1. Fe2Ni4PdPt (Pmmm): DFT-PBE volume per atom 12.4 A^3/atom
2. Ge4PbSi2Sn (I-4), +2% (001) biaxial strain, out-of-plane dimension fixed: DFT-r2SCAN E(ε) − E(0) 8.444 meV/atom, mean in-plane stress (negative in compression) 2.649 GPa
3. AsBrCdZn (R3m): MACE-MPA-0 (machine-learned potential) lowest q = 0 optical phonon frequency ν_opt (minus sign if imaginary) -66.65 cm^-1
4. marcasite-type OsP2: DFT-HSE06 calculated lowest direct band-gap energy E_dir 1.905 eV
5. CsF8Ni2Rb (P4/nmm): PBE+U volume per atom 15.7 A^3/atom
6. Ge8Si3Sn3 (Cm), +1.5% uniaxial deformation along [001]: SevenNet-0 (machine-learned potential) volume per atom 25.4 A^3/atom
7. C8Ta3Ti4V (C2/m), -1.2% uniaxial deformation along [001]: DFT-r2SCAN (remark: doubtful: the average over energy may be far from the value at the Fermi level itself, and can even change the other way) average DOS within approximately ±0.4 eV of the Fermi level 0.326 states/eV per atom
8. Ge6N11Y3 (P4bm), +0.5% biaxial strain parallel to (001): DFT-PBEsol volume per atom 13.5 A^3/atom